Computed values

r2SCAN meta-GGA gives the (103) surface of Zn2Sn3Ta2O13 (P-1) a VBM depth below vacuum of 7.18 eV.

DFT (PBEsol) predicts that a (11-20)-oriented Ni₂Sn surface (No. 194) (NSP calculation) has a work function Φ of 4.64 eV.

r2SCAN+rVV10 gives a (121)-oriented As₁₆Cd₇W surface (No. 23) (remark: may be polar) a surface formation energy of 0.59 J/m2.

r2SCAN meta-GGA gives PtRu₃Ti₄ (No. 47) a magnetization M of 0.00 Bohr magnetons per atom.

r2SCAN meta-GGA gives a (001)-oriented AcGe₂Ru₂ surface (No. 139) a work function Φ of 1.94 eV.

HSE06 hybrid DFT gives Al₇CaGaMn₃Te₁₆ (No. 1) a heat of formation of -0.66 eV per atom.

r2SCAN meta-GGA gives Ga₂GeNi₂ (No. 164) a density ρ of 7.99 g/cm³, a ΔE vs. competing phases of 50 meV atom⁻¹, a cohesive energy (E_coh) of 4.06 eV per atom and a DOS at the Fermi level of 0.27 per eV per atom.

rev-vdW-DF2, with faces that a learned potential relaxed and DFT didn't predicts that AsBaSr (No. 166) has an energy of formation of a 5 nm nanocrystal based on surface slabs optimised with an ML potential instead of DFT of -0.753 eV per atom.

r2SCAN meta-GGA gives a (01-2)-oriented B₅Ga₁₈GdN₂₄ surface (No. 1) a surface formation energy of 1.44 J/m2.

r2SCAN meta-GGA predicts that FO₂SnY (No. 129) has a density ρ of 5.64 g/cm³, a ΔE vs. competing phases of 52 meV atom⁻¹ and a cohesive energy (E_coh) of 5.84 eV per atom.

HSE06 hybrid DFT gives CuHgSiPS2 (P21) a calculated bandgap energy of 1.88 eV.

r2SCAN+rVV10 predicts that Ba₅Hg₃O (No. 140) has a V/N of 37.0 Å3/atom.

r2SCAN+rVV10 gives pyrite-type rhodium ditelluride a shear modulus of 58 GPa and a Young's modulus of 147 GPa.

r2SCAN meta-GGA predicts that a (301)-oriented Cu₁₇P₉Si surface (No. 119) (slab: large) has a r2SCAN Ead(H₂O) of -0.51 eV, a r2SCAN Ead(NH₃) of -0.94 eV and a r2SCAN adsorption energy difference (H₂O minus NH₃) of 0.44 eV.

r2SCAN meta-GGA predicts that MgGe2S2 (P-3m1) has a magnetization M of 0.00 Bohr magnetons per atom.

a fit to the RPA's screening (on r2SCAN's bands) predicts that SrMg2Se3 (P-3m1) has a reciprocal screening length of 1.22 Å⁻¹.

r2SCAN meta-GGA predicts that BiO₉V₃ (No. 4) has an incompressibility of 23 GPa.

r2SCAN+rVV10 predicts that Br₁₈Cs₆InPb₅ (No. 4) has a V/N of 38.7 Å3/atom.

r2SCAN+rVV10 predicts that tin disulfide (No. 227) has a V/N of 23.2 Å3/atom.

r2SCAN meta-GGA predicts that uranium borocarbide (No. 19) has a heat of formation of -0.33 eV per atom.

r2SCAN meta-GGA predicts that δ-aluminum oxyhydroxide (No. 31) has a calculated bandgap energy of 6.91 eV.

r2SCAN+U gives Na2Ni3O7 (P63/m) an incompressibility of 99 GPa.

r2SCAN meta-GGA gives Ga₂RhV (No. 129) a maximum atomic magnetic moment μ_max of 1.13 μ_B, a saturation magnetic polarisation Js of 0.00 T, an absolute spin polarisation at the Fermi level of 0.00 % and an E(lowest non-FM order) − E(FM) of -11 meV per magnetic atom.

r2SCAN meta-GGA gives Nd₂O₁₂Pa₃Sm (No. 74) an incompressibility of 205 GPa.